Simulation summary

Task: estimate the DFT-PBEsol result for MoAs2 in C2/m (+4.5% uniaxial strain along [001], other dimensions held).
Answer: density of states N(E) averaged over approximately EF ± 0.2 eV 0.337 states/eV per atom, E(ε) − E(0) 27.04 meV/atom and uniaxial stress σ (positive in tension) 11.15 GPa

Q: What does DFT-HSE06 give for BaNiGe in P4/nmm (at the lattice parameters of CaNiGe)?
A: The density of states N(E) averaged over approximately EF ± 0.2 eV is 0.713 states/eV per atom.